rev-vdW-DF2 gives CHNHC adsorbed on Ru(10-11) (remark: this method missed its lab check) a formation energy taking CH₄(g), NH₃(g) and H₂(g) as reference states of 1.97 eV. r²SCAN+rVV10//rev-vdW-DF2 gives CH3C adsorbed on Sc/Si-terminated ScSi(010) (axes c < a < b) (remark: the same calculation in rev-vdW-DF2 missed its lab check) a formation energy with CH₄(g) and H₂(g) as reference states of 2.20 eV. DD-PBE0 gives the N_O defect in a-In-Ga-Zn-O with a cation ratio of In:Ga:Zn = 1:2:1 (O site coordinated by one Ga (1.88 Å), two Zn (2.03, 2.12 Å) and one In (2.32 Å) in the pristine host, Fermi level at CBM, relative to ½N₂ and ½O₂) (remark: a learned potential made the glass; not checked against measurements, and a related check on crystals missed; a single hole may be bound too weakly; one site in one model) a ΔE_f (charge 0) of 4.81 eV. rev-vdW-DF2 gives adsorbed cyclo[CCHCH₂CHCHCHCHCH] on the Si-terminated IrSi(011) surface (axes b < a < c) (remark: this method missed its lab check) a formation energy with CH₄(g) and H₂(g) as reference states of 8.33 eV. r2SCAN predicts that O_i defect in amorphous In-Ga-Zn oxide, cation ratio In:Ga:Zn = 1:4:1 (at a site where it rests at charge 0 as a peroxide ion, with O bonded to Ga at 2.03 Å, Ga at 2.10 Å, and O bonded to Zn at 2.03 Å, In at 2.17 Å, In at 2.25 Å, Fermi level at the conduction band minimum, against ½O2) (remark: a learned potential made the glass; not checked against measurements, and a related check on crystals missed; a single hole may be bound too weakly; one site in one model) has a ΔE_f (charge -1) of -0.38 eV. optB88-vdW//rev-vdW-DF2 gives the Al[N(CH₃)₂]3F adsorbate on the Al-terminated Al₃Ta(110) slab (remark: the same calculation in rev-vdW-DF2 missed its lab check) a formation energy (reference states: Al(s), CH₄(g), NH₃(g), HF(g), H₂(g)) of -0.11 eV. HISS gives interstitial H near the interface of SiO₂ with the polar 4H-SiC faces, (0001) and (000-1) (7.0 Å into the 4H-SiC from interface 2, the C face, (000-1), of 4H-SiC against SiO2, bonded to 1 C + 1 Si at charge +1, bonded to 4 Si at charge -1, Fermi level at the VBM of 4H-SiC, against H2 molecules) (remark: one site in one model; not checked against measurements) a ΔE_f, charge state +1 of 0.35 eV, a ΔE_f, charge state 0 of 3.26 eV and a ΔE_f, charge state -1 of 4.63 eV. rev-vdW-DF2 predicts that incoming H atom adsorbed on Ir(111) with 5.8 CO per nm² already on the surface (lateral cell area: 1.03 nm²) (remark: this method missed its lab check on clean surfaces) has a reaction energy of formation from gaseous H₂ of -0.41 eV and a change in adsorbate binding energy from the clean surface (positive = weakened, negative = strengthened) of 0.09 eV. HSE06 (relaxed in HSE06) gives the F_O defect in a-In-Ga-Zn-O with a cation ratio of In:Ga:Zn = 1:3:6 (E_F = E_C, relative to ½F₂ and ½O₂, O site with Zn neighbors at 1.97, 1.97, 1.98 and 2.07 Å in the pristine host) (remark: a learned potential made the glass; not checked against measurements; one site in one model; the ion has left its site, so it's more like an interstitial near a neutral vacancy) a ΔE_f (charge -1) of 0.19 eV. HSE06 predicts that N on O's site in amorphous In-Ga-Zn oxide (In:Ga:Zn = 5:1:3) (at an O site originally bonded to Zn at 1.99 Å, In at 2.08 Å, Zn at 2.12 Å, In at 2.19 Å, Fermi level at the conduction band minimum, against ½N2 and ½O2) (remark: a learned potential made the glass; not checked against measurements, and a related check on crystals missed; one site in one model; may include the glass's own relaxation) has a ΔE_f (charge +1) of 4.97 eV and a ΔE_f (charge -1) of 3.97 eV. DD-PBE0 gives interstitial O in amorphous In-Zn-O with an In/Zn atomic ratio of 1/3 (at a site where it rests at charge 0 as a peroxide ion, with O bonded to Zn at 1.95 Å, In at 2.21 Å, and O bonded to Zn at 1.95 Å, Zn at 2.06 Å, Fermi level at the conduction band minimum, against ½O2) (remark: a learned potential made the glass; not checked against measurements, and a related check on crystals missed; a single hole may be bound too weakly; one site in one model; includes a lasting rearrangement of the glass) a ΔE_f (charge -1) of 0.74 eV. optB88-vdW//rev-vdW-DF2 predicts that Co(acac) adsorbed on Al/Co-terminated CoAl(110) (acac: acetylacetonate) (remark: the same calculation in rev-vdW-DF2 missed its lab check; the program warned about an electronic state) has a formation energy referenced to solid Co and gas-phase CH₄, H₂O and H₂ of 4.25 eV. optB88-vdW//rev-vdW-DF2 gives Si(CH3)2(CHCH2) adsorbed on Cu(111) (remark: the same calculation in rev-vdW-DF2 missed its lab check) a formation energy taking CH₄(g), SiH₄(g) and H₂(g) as reference states of 2.03 eV. RPBE//rev-vdW-DF2 predicts that CCCHCC/θ-CuAl₂(001) (Al-terminated) (remark: the same calculation in rev-vdW-DF2 missed its lab check) has a formation energy with CH₄(g) and H₂(g) as reference states of 9.20 eV. HISS predicts that interstitial O in amorphous In-Ga-O with an In/Ga atomic ratio of 1/1 (site mean, E_F set to the CBM, μ = ½E(O₂)) (remark: a learned potential made the glass; not checked against measurements, and a related check on crystals missed) has a ΔE_f (charge 0) of 1.03 eV and a ΔE_f (charge -2) of -1.59 eV. HISS gives interstitial O in amorphous In-Zn-O with an In/Zn atomic ratio of 1/1 (incorporated as peroxide when the defect charge is 0, one O forming bonds of 2.16 and 2.16 Å to In, the other of 2.01 Å to Zn and 2.23 Å to In, Fermi level at the CB minimum, chemical potential set by ½O₂) (remark: a learned potential made the glass; not checked against measurements, and a related check on crystals missed; one site in one model) a ΔE_f (charge 0) of 0.56 eV and a ΔE_f (charge -2) of -1.12 eV.